DFT results

HISS predicts that a Si vacancy with added 4 H near the interface of SiO2 on the polar faces of 4H-SiC (4H-SiC(0001) Si-face/SiO$_2$, interface no. 1, 0.7 Å on the semiconductor side) (remark: one site in one model; shallow levels aren't counted) has a charge state stable throughout the bandgap of 4H-SiC of 0.00 e.

HSE06 gives C_Si near the 4H-SiC(0001)/Al$_2$O$_3$ interface (4.2 Å inside 4H-SiC from interface 1, where its Si face (0001) meets Al$_2$O$_3$, site bonded to 4 C) (remark: one site in one model; shallow levels aren't counted) a charge state stable throughout the bandgap of 4H-SiC of 0.00 e.